Computed values

| Crystal | Symmetry | Case | Functional | Remark | Static dielectric constant | lab value |
|---|---|---|---|---|---|---|
| Ca3PBr3 | Pm-3m | -0.5% uniaxial strain along [001] | LDA | doubtful | 11.3 | - |
| K$_4$Se$_3$S | P3m1, no. 156 | - | r2SCAN+D3(BJ) | - | 6.2 | - |
| CsNaCdSe$_2$ | I-4m2, no. 119 | - | PBEsol | doubtful | 11.8 | - |
| fergusonite LaNbO$_4$ | - | +1% biaxial strain in the (010) plane | r²SCAN | - | 22.6 | unstrained LaNbO4 (C2/c): static permittivity = 20 (ceramic, microwave frequency) |
| tetragonal KN$_3$ | - | - | PBEsol | - | 5.8 | static permittivity = 6.9 |
| Co$_4$P$_4$SeS$_3$ | R3, no. 146 | - | r²SCAN | - | 21.3 | - |
| CuCdVO$_4$ | Cmcm, no. 63 | - | r2SCAN+D3(BJ) | doubtful | 12.6 | - |
| Ca3CdO4 | Cmmm | - | PBEsol | - | 16.3 | - |